When P42/nmc tetragonal ZrO2, Sr on 3.12% of cation sites, compensating O vacancies on 1.56% of O sites (film constrained in plane to the (001) net of the polar phase, biaxially strained by -3%, own lowest-energy orientation, alloy modeled by one Zr31SrO63 SQS) is calculated with HSE06 on r2SCAN+rVV10 geometries (remark: not checked against measurements), the highest filled level relative to the polar Pca21 film's (aligned at the anions) is 0.00 eV and the lowest empty level relative to the polar Pca21 film's (aligned at the anions) is 0.23 eV. When antipolar orthorhombic (Pbca) ZrO2 with Si on 6.25% of the cation sites (clamped to the polar phase's (111) plane at -1% biaxial strain, in its own lowest orientation, one quasi-random Zr30Si2O64 cell) is calculated with HSE06 on r2SCAN+rVV10 geometries (remark: not checked against measurements), the highest filled level relative to the polar Pca21 film's (aligned at the anions) is 0.06 eV and the lowest empty level relative to the polar Pca21 film's (aligned at the anions) is -0.29 eV. When P42/nmc tetragonal ZrO2, Y on 6.25% of cation sites, compensating O vacancies on 1.56% of O sites (film constrained in plane to the (001) net of the polar phase, biaxially strained by -2%, own lowest-energy orientation, alloy modeled by one Zr30Y2O63 SQS) is calculated with HSE06 on r2SCAN+rVV10 geometries (remark: not checked against measurements), the highest filled level relative to the polar Pca21 film's (aligned at the anions) is -0.07 eV and the lowest empty level relative to the polar Pca21 film's (aligned at the anions) is 0.67 eV. When Hf0.5Zr0.5O2 (polar orthorhombic Pca2₁) doped with Gd on 6.25% of the cation sublattice and charge-balanced by vacancies on 1.56% of O sites (film constrained in plane to the (111) net of the polar phase, biaxially strained by +3%, own lowest-energy orientation, alloy modeled by one Hf15Zr15Gd2O63 SQS) is calculated with HSE06 on r2SCAN+rVV10 geometries (remark: not checked against measurements; 4f levels left out), the highest filled level relative to the polar Pca21 film's (aligned at the anions) is 0.00 eV and the lowest empty level relative to the polar Pca21 film's (aligned at the anions) is 0.00 eV. We ran HSE06 on r2SCAN+rVV10 geometries on P42/nmc tetragonal ZrO2, Sc on 6.25% of cation sites, compensating O vacancies on 1.56% of O sites (film constrained in plane to the (001) net of the polar phase, biaxially strained by -2%, own lowest-energy orientation, alloy modeled by one Zr30Sc2O63 SQS) (remark: not checked against measurements) and found that its highest filled level relative to the polar Pca21 film's (aligned at the anions) is -0.12 eV and its lowest empty level relative to the polar Pca21 film's (aligned at the anions) is 0.54 eV. We ran HSE06 on r2SCAN+rVV10 geometries on P42/nmc tetragonal Hf0.5Zr0.5O2, La on 6.25% of cation sites, compensating O vacancies on 1.56% of O sites (film constrained in plane to the (111) net of the polar phase, biaxially strained by 0%, own lowest-energy orientation, alloy modeled by one Hf15Zr15La2O63 SQS) (remark: not checked against measurements; the tetragonal cell is distorted, and is tetragonal only on average) and found that its highest filled level relative to the polar Pca21 film's (aligned at the anions) is -0.06 eV and its lowest empty level relative to the polar Pca21 film's (aligned at the anions) is 0.54 eV. We ran HSE06 on r2SCAN+rVV10 geometries on polar orthorhombic (Pca21) HfO2 (clamped to the polar phase's (001) plane at +3% biaxial strain, in its own lowest orientation) (remark: not checked against measurements) and found that its highest filled level relative to the polar Pca21 film's (aligned at the anions) is 0.00 eV and its lowest empty level relative to the polar Pca21 film's (aligned at the anions) is -0.13 eV. When Ti-doped antipolar orthorhombic Pbca ZrO2 with 6.25% of the cation sites occupied by Ti (film constrained in plane to the (001) net of the polar phase, biaxially strained by +3%, own lowest-energy orientation, alloy modeled by one Zr30Ti2O64 SQS) is calculated with HSE06 on r2SCAN+rVV10 geometries (remark: not checked against measurements), the highest filled level relative to the polar Pca21 film's (aligned at the anions) is -0.03 eV and the lowest empty level relative to the polar Pca21 film's (aligned at the anions) is -0.28 eV. When monoclinic (P21/c) HfO2 with Mg on 3.12% of the cation sites and compensating vacancies on 1.56% of the O sites (clamped to the polar phase's (111) plane at +1% biaxial strain, in its own lowest orientation, one quasi-random Hf31MgO63 cell) is calculated with HSE06 on r2SCAN+rVV10 geometries (remark: not checked against measurements), the highest filled level relative to the polar Pca21 film's (aligned at the anions) is -0.14 eV and the lowest empty level relative to the polar Pca21 film's (aligned at the anions) is -0.04 eV. We ran HSE06 on r2SCAN+rVV10 geometries on ZrO2 + 6.25 at.% Al (cation basis), orthorhombic Pbca, antipolar, with 1.56% of O sites empty to balance the dopant charge (film constrained in plane to the (111) net of the polar phase, biaxially strained by -1%, own lowest-energy orientation, alloy modeled by one Zr30Al2O63 SQS) (remark: not checked against measurements; the polar phase is strongly distorted) and found that its highest filled level relative to the polar Pca21 film's (aligned at the anions) is -0.04 eV and its lowest empty level relative to the polar Pca21 film's (aligned at the anions) is 0.08 eV. When Hf0.5Zr0.5O2 (polar orthorhombic Pca2₁) doped with Sc on 6.25% of the cation sublattice and charge-balanced by vacancies on 1.56% of O sites (film constrained in plane to the (111) net of the polar phase, biaxially strained by -2%, own lowest-energy orientation, alloy modeled by one Hf15Zr15Sc2O63 SQS) is calculated with HSE06 on r2SCAN+rVV10 geometries (remark: not checked against measurements), the highest filled level relative to the polar Pca21 film's (aligned at the anions) is 0.00 eV and the lowest empty level relative to the polar Pca21 film's (aligned at the anions) is 0.01 eV. We ran HSE06 on r2SCAN+rVV10 geometries on polar orthorhombic (Pca21) ZrO2 with Ba on 3.12% of the cation sites and compensating vacancies on 1.56% of the O sites (clamped to the polar phase's (111) plane at -3% biaxial strain, in its own lowest orientation, one quasi-random Zr31BaO63 cell) (remark: not checked against measurements) and found that its highest filled level relative to the polar Pca21 film's (aligned at the anions) is 0.00 eV and its lowest empty level relative to the polar Pca21 film's (aligned at the anions) is 0.00 eV. When HfO2 + 6.25 at.% Al (cation basis), orthorhombic Pbca, antipolar, with 1.56% of O sites empty to balance the dopant charge (film constrained in plane to the (001) net of the polar phase, biaxially strained by +2%, own lowest-energy orientation, alloy modeled by one Hf30Al2O63 SQS) is calculated with HSE06 on r2SCAN+rVV10 geometries (remark: not checked against measurements), the highest filled level relative to the polar Pca21 film's (aligned at the anions) is 0.04 eV and the lowest empty level relative to the polar Pca21 film's (aligned at the anions) is 0.14 eV. When cerium-doped ZrO2 in the polar Pca2_1 phase, Ce on 6.25% of cation sites (film constrained in plane to the (001) net of the polar phase, biaxially strained by -2%, own lowest-energy orientation, alloy modeled by one Zr30Ce2O64 SQS) is calculated with HSE06 on r2SCAN+rVV10 geometries (remark: not checked against measurements), the highest filled level relative to the polar Pca21 film's (aligned at the anions) is -0.04 eV and the lowest empty level relative to the polar Pca21 film's (aligned at the anions) is -0.13 eV. When ZrO2 + 3.12 at.% Ca (cation basis), orthorhombic Pbca, antipolar, with 1.56% of O sites empty to balance the dopant charge (film constrained in plane to the (001) net of the polar phase, biaxially strained by +2%, own lowest-energy orientation, alloy modeled by one Zr31CaO63 SQS) is calculated with HSE06 on r2SCAN+rVV10 geometries (remark: not checked against measurements), the highest filled level relative to the polar Pca21 film's (aligned at the anions) is -0.10 eV and the lowest empty level relative to the polar Pca21 film's (aligned at the anions) is 0.22 eV. When cerium-doped Hf0.5Zr0.5O2 in the polar Pca2_1 phase, Ce on 6.25% of cation sites (film constrained in plane to the (111) net of the polar phase, biaxially strained by -2%, own lowest-energy orientation, alloy modeled by one Hf15Zr15Ce2O64 SQS) is calculated with HSE06 on r2SCAN+rVV10 geometries (remark: not checked against measurements), the highest filled level relative to the polar Pca21 film's (aligned at the anions) is 0.00 eV and the lowest empty level relative to the polar Pca21 film's (aligned at the anions) is 0.00 eV.